Calculated properties

When an O atom (bonded to 4 In; 2.58 Å from the defect) at interstitial H (charge -1; as a hydroxyl; nearest metals In at 2.5 Å, In at 2.7 Å, In at 2.7 Å, In at 2.7 Å and In at 2.8 Å) in amorphous InGaO_x (In/Ga = 3/1) is calculated with HSE06 on r2SCAN geometries (remark: such values missed their lab check; a learned potential made the glass; it may ionize in a larger cell; metals trap two of the electrons, and in HSE06 such forms are almost never as stable as charge +1), the ¹⁷O C_Q is 3.34 MHz.

When an In atom (bonded to 5 O at 2.06 to 2.26 Å) in InGaZnO₄ (amorphous) (defect-free, quenched sample 1) is calculated with HSE06 on r2SCAN geometries (remark: such values missed their lab check, which had only other elements; a learned potential made the glass), the ¹¹⁵In nuclear quadrupole coupling constant (C_Q) is 325 MHz.

We ran r2SCAN+rVV10//rev-vdW-DF2 on CH₃CHO adsorbed on the Ni/Si-terminated NiSi(111) surface (remark: the same calculation in rev-vdW-DF2 missed its lab check on binding energies) and found that its G_ads (harmonic), 10 Pa, 200 °C is -0.89 eV, its G_ads (harmonic), 10 Pa, 300 °C is -0.61 eV and its G_ads (harmonic), 10 Pa, 400 °C is -0.33 eV.

When the electron-attachment-induced cleavage of vapor-phase CH₂Cl₂ into neutral CHCl₂ and the atomic hydrogen anion is calculated with B2GP-PLYP-D3(BJ)//ωB97X-D3(BJ) (remark: not checked against measurements), the 0 K thermochemical threshold energy is 3.46 eV.

When the ionizing electron–B₂(OH)₄ collision producing HOBB(OH)₂ + OH⁺ + 2e in the gas phase (parent molecule: tetrahydroxydiboron) is calculated with B2GP-PLYP-D3(BJ)//ωB97X-D3(BJ) (remark: not checked against measurements), the 0 K thermochemical threshold energy is 19.19 eV.

When the C54 TiSi2(001) / about 10 Å of melt-quenched TaN / C54 TiSi2(001) junction (the lowest in energy of 3 small samples, listed from the bottom up, close-packed rows parallel, with a the shortest axis and c the longest) is calculated with PBEsol + Landauer transport (remark: the same calculation in r2SCAN missed its lab check on sharp joins of pure metals; a learned potential made the glass), the RA is 6.12 fΩ m², the mean electron reflection probability is 76.7 % and the areal Landauer conductance is 0.1253 ×10¹⁵ S/m².

When the reaction MoO(acac)2* → Mo(acac)2* + O* on Mo(321) (acac: acetylacetonate) is calculated with harmonic transition-state theory on optB88-vdW//rev-vdW-DF2 (remark: the same calculation in rev-vdW-DF2 missed its lab check on barriers), the log10(kf/s⁻¹) at 200 °C is 8.6, the log10(kf/s⁻¹) at 300 °C is 9.4, the log10(kf/s⁻¹) at 400 °C is 10.0 and the log10 of the reverse reaction rate per site in s⁻¹ at unit coverages and 300 °C is 7.3.

When a surface Hf atom (bonded to 6 O, and to 2 O of the adsorbate; 1.6 Å below the adsorbate-free surface's top heavy atom) beside the adsorbed product of the step O-Hf(NEtMe)3* + O3 → O-Hf(NEtMe)2(NMeCHMe-OOOH)* (earlier: Hf(NEtMe)4 binds at O-H and loses NEtMe as HNEtMe) on hydroxylated monoclinic HfO₂(1̄11) surface (2.3 terminal OH/nm², 2.3 bridging OH/nm²) (coverage 0.76 per nm²) is calculated with r2SCAN ΔSCF on r2SCAN+rVV10 geometries (remark: its lab check passed, but had no case like this; the product may have lower forms; less sure for a transition metal in a compound), the Hf 4f7/2 BE shift from the substrate signal is 0.28 eV, the Hf 4f7/2 initial-state shift vs. the substrate line is 0.23 eV and the ΔBE_final(Hf 4f7/2) vs. substrate peak is 0.05 eV.

When Fe_{Ga} in monoclinic gallium sesquioxide (charge 0, spin 5/2, on the Ga site with 6 O at a mean 2.00 Å, about Cs symmetry, nucleus: Fe with 6 O at 1.96 to 2.12 Å, part of the defect and with the most spin) is calculated with HSE06 hybrid DFT (remark: transition-metal guests' couplings missed their lab check; the orbital term is left out, and may be large), the ⁵⁷Fe Fermi contact coupling is -20.8 MHz and the axial component T of the ⁵⁷Fe hyperfine tensor (A∥ = a_iso + 2T) is 0.08 MHz.

When (111) cleavage through a layer of interstitial H in aluminium (Al) (Fm3̄m, #225) (1.61 H per nm² or 1 per 9 primitive cells of the plane, neutral cell, cut between atomic planes 2.30 Å apart) is calculated with r2SCAN meta-GGA (remark: not checked against measurements), the Griffith work of fracture after relaxation (both fracture surfaces together) is 1.723 J/m^2.

When a free-standing (100) film of 6 cation layers cut from non-polar orthorhombic (Pbcn) ZrO2 (indexed on a 5.0 × 5.6 × 5.2 Å cell, bare) is calculated with r2SCAN+rVV10 (remark: the same calculation in HSE06 missed its lab check; the Pbcn crystal isn't quite a minimum; it may have no barrier to the lower form; only metastable; the k-mesh can miss a band edge), the ionization energy from the bulk VBM at the surface with the higher vacuum level is 8.19 eV and the bulk-referenced IP of the surface with the lower vacuum energy is 8.17 eV.

When Sn_{Al} in ScAl₇N₈ (Cm, #8) (an ordered alloy, on the 2a site with 4 N neighbours at a mean 1.91 Å) is calculated with DD-RSH-CAM (remark: a charge may not be stable; a further charge may be stable; this method missed its lab check), the lowest stable charge state q is -3 e.

When RhAl(110)/SiO₂(0001) coincidence interface (α-quartz, O-terminated), Si on Rh site (one solute atom per 1.25 nm², matched at 10:6 surface cells, rotated by 0°, SiO2 strained by 0.9% and -1.1%) is calculated with r2SCAN meta-GGA (remark: this method missed its lab check; an idealized interface, with no sites tried inside the SiO2; the partner has distorted; the conductor would break within itself first; the fracture surfaces are metastable; the bare oxygen-rich face may have a lower form), the Rice-Wang ΔW_sep per solute, solute retained on the cleaved RhAl surface (< 0 embrittling) is 1.31 eV and the solute effect on work of separation, ΔW_sep per unit area, solute on the RhAl cleavage surface is 0.17 J/m^2.

When gas-phase decomposition of the Si₂H₅(NiPr₂)⁻ anion to Si₂H₅⁻ and neutral NiPr₂ (parent molecule: (diisopropylamino)disilane) is calculated with ωB97M-V//ωB97X-D3(BJ) (remark: not checked against measurements; the ion is at best metastable), the dissociation energy (T = 0 K) is 1.14 eV.

When the isolated neutral Cu–Sr diatomic system (lowest electronic state found, relative to the separate atoms) is calculated with scalar-relativistic LDA (remark: not checked against measurements), the energy relative to the separated atoms at R = 1.2 Å is 44.47 eV, the energy relative to the separated atoms at R = 1.3 Å is 28.06 eV, the energy relative to the separated atoms at R = 1.4 Å is 17.61 eV, the energy relative to the separated atoms at R = 1.5 Å is 10.99 eV, the energy relative to the separated atoms at R = 1.6 Å is 6.686 eV and the energy relative to the separated atoms at R = 1.8 Å is 1.974 eV.

When the reaction Zr(C2H5)2* + 2 F* → Zr vacancy + ZrF2(C2H5)2(g) at a top Zr atom (originally bonded to 6 F) on β-ZrF₄ (1̄11) surface (1.80 nm² cell) is calculated with HSE06-D3(BJ)//r2SCAN+rVV10 (remark: not checked against measurements), the etch product desorption energy is 2.23 eV.

When the gas-phase protolysis Pt(CH3)2(cod) + CH3OH → Pt(CH3O)(CH3)(cod) + CH4 (cod: 1,5-cyclooctadiene) is calculated with PW6B95-D3(BJ)//ωB97X-D3(BJ) (remark: the same calculation in ωB97M-V missed its lab check on transition metals' reaction enthalpies), the ΔH of reaction at 298 K is -33.1 kJ/mol.

We ran RPBE on r2SCAN geometries on vacancy-mediated Na diffusion in copper dialuminide (CuAl₂) (I4/mcm, #140) (on Al's site, paired with a vacancy of Al) (remark: the same calculation in r2SCAN missed its lab check; an upper bound) and found that its diffusion activation energy at constant vacancy concentration is 0.38 eV.

When the reaction Bi (second layer) + Ge (top layer) → Bi (top layer) + Ge (second layer) (direct exchange between the top two layers; the two bonded atoms swap places directly, with no adatom or vacancy to help) on clean Si(001)-(2×1) capped with a single atomic layer of Ge (2.36 nm² cell) is calculated with rev-vdW-DF2//r2SCAN+rVV10 (remark: not checked against measurements), the ΔrE is -0.98 eV.

We ran r2SCAN meta-GGA on an In atom (bonded to 5 O at 2.04 to 2.20 Å) in amorphous oxide with a metal composition of In:Ga:Zn = 2:3:1 (defect-free, quenched sample 1) (remark: such values missed their lab check, which had only other elements; a learned potential made the glass) and found that its ¹¹⁵In nuclear quadrupole coupling constant (C_Q) is 260 MHz and its quadrupole asymmetry parameter η is 0.72.

We ran rev-vdW-DF2 with HSE06 band edges on Si on Sr's site in cubic SrTiO3 (Pm-3m) (with the pure elements as reservoirs) (remark: the perfect host is probably unstable at 0 K; not checked against measurements) and found that its formation energy (EF = Eg/2) is 2.29 eV and its equilibrium charge state for a mid-gap Fermi level is 2 e.

We ran DFT (PBEsol) on Pd substituting for Ru at an ⟨a⟩-type edge dislocation on the prismatic plane in elemental ruthenium (Ru) (P6₃/mmc, #194) (Burgers vector 1/3⟨11-20⟩, line along [0001], glide plane (1-100), one defect per 8.5 Å of line) and found that its shortest interatomic distance to Pd at the core is 2.62 angstrom, its Löwdin charge on Pd at the dislocation core is 0.21 e, its distance of the lowest-energy site from the dislocation core centre is 1.6 angstrom and its ΔV/V (Voronoi) of its most favorable site in the clean core is 21.2 %.

When bond cleavage in gaseous MoOF₂⁻ yielding MoOF⁻ and a neutral F atom is calculated with ωB97M-V//ωB97X-D3(BJ) (remark: not checked against measurements), the dissociation energy (T = 0 K) is 5.93 eV.

We ran HSE06 on r2SCAN geometries on an In atom (neighbours O at 2.03, 2.04, 2.20, 2.22 and 2.30 Å; H at 2.19 Å; nearest metal Ga at 3.07 Å; 2.19 Å from the defect) at an O vacancy holding two H (charge +1; as two H on metals; the missing O was bonded to 1 In and 2 Ga; nearest metals Ga at 1.8 Å, In at 2.4 Å, In at 3.1 Å, Ga at 3.3 Å and Ga at 3.4 Å) in amorphous InGaO_x (In/Ga = 1/2) (remark: a learned potential made the glass; this method's Ga and In couplings were 30 to 70% too small in two measured radicals; the isotropic part lacks core polarization; this form is never the stable one in HSE06) and found that its ¹¹⁵In isotropic hyperfine coupling constant is -90.0 MHz, its smallest-magnitude principal value of the ¹¹⁵In hyperfine tensor is -75.0 MHz, its principal value of A(¹¹⁵In) with the second-largest magnitude is -92.0 MHz and its largest-magnitude principal value of the ¹¹⁵In hyperfine tensor is -102 MHz.

We ran PBEsol with a finer k-mesh on r2SCAN+rVV10 geometries on a wurtzite Al₀.₆₇Sc₀.₃₃N(0001) capacitor with short-circuited Mo(110) electrodes (10 cation planes thick, ordered alloy with zigzag chains of the rarer cation, bcc Mo strained to fit the film, abrupt single-domain model) (remark: the same calculation in HSE06 missed its lab check) and found that its electron Schottky barrier height with polarization pointing away from the interface is 0.80 eV, its electron injection barrier at the electrode to which the polarization points is 1.16 eV, its hole barrier height for polarization directed away from the interface is 2.04 eV and its hole barrier Φh at the interface with positive bound polarization charge is 1.68 eV.

When the first transition state in the aqueous oxidation of the Si-Si bond of Si(AsH2)(SiH3)(OH)-SiH3 (a cluster model of silicon with arsenic) by H2O2 (3 further explicit waters, etchant at 1 mol/L, multistep oxidation; at this point: Si-O forms and H transfer) is calculated with B3LYP-D4/C-PCM, the Si–Si distance to the leaving group is 2.358 angstrom, the magnitude of the imaginary frequency ν‡ is 430 cm^-1, the Si-O distance (forming bond) is 2.002 angstrom and the angle between the forming bond and the leaving-group bond is 86 °.

We ran r2SCAN meta-GGA on an O atom (bonded to 2 Ga and 1 Zn; 3.20 Å from the defect) at interstitial H (charge +1; as a hydroxyl; nearest metals Ga at 2.3 Å, Ga at 2.5 Å, Zn at 2.6 Å, In at 2.7 Å and Zn at 3.2 Å) in amorphous oxide with a metal composition of In:Ga:Zn = 2:2:1 (remark: not checked against measurements; a learned potential made the glass; without the cell's charged background, about 0.2 eV higher per unit of positive charge; with the core hole its sign may differ) and found that its initial-state contribution to the O 1s binding energy shift from the average over O atoms in the defect-free film is -0.33 eV and its initial-state oxygen 1s core-electron binding energy minus that of the same atom without the defect is 0.21 eV.

We ran ωB97M-V//ωB97X-D3(BJ) on the OAc⁻ + Rh(OAc)₂ fragmentation channel in DEA to gaseous Rh(OAc)₃ (remark: not checked against measurements) and found that its 0 K thermochemical threshold energy is -0.22 eV.

We ran harmonic transition-state theory on r2SCAN+rVV10//rev-vdW-DF2 on the reaction IrCp(CO)2* + O* → IrCp(CO)* + CO2* on Ir(211) (remark: the same calculation in rev-vdW-DF2 missed its lab check on barriers; a lower path, on which other bonds change too, may exist; only an estimate, as no saddle converged) and found that its log10 of the reverse reaction rate per site in s⁻¹ at unit coverages and 300 °C is 0.4.

When vacancy-mediated Ru diffusion on the N sublattice in TiTaN₂ (I4₁/amd, #141) (an ordered alloy) is calculated with RPBE on r2SCAN geometries (remark: the same calculation in r2SCAN missed its lab check), the diffusion activation energy at constant vacancy concentration is 1.32 eV.

We ran r2SCAN meta-GGA on Y–Sc co-doped polar o-phase ZrO₂ (Pca2_1) with Y on 3.12% and Sc on 3.12% of cation sites, compensated by vacancies on 1.56% of O sites (stress-free, one quasi-random Zr30YScO63 cell, uniform polarization reversal through the tetragonal structure) (remark: not checked against measurements) and found that its ΔEsw (switching barrier) is 31.4 meV per formula unit, its energy of the switched state relative to the initial state, with the dopant sites unchanged is 8.1 meV per formula unit and its c-axis spontaneous polarization, half the polarization change on switching is 47.4 μC cm⁻².

We ran B2GP-PLYP-D3(BJ)//ωB97X-D3(BJ) on the gas-phase EI fragmentation pathway SnH₂(SiH₃) + e⁻ → SnH(SiH₃) + H⁺ + 2e⁻ (remark: not checked against measurements) and found that its 0 K thermochemical threshold energy is 15.63 eV.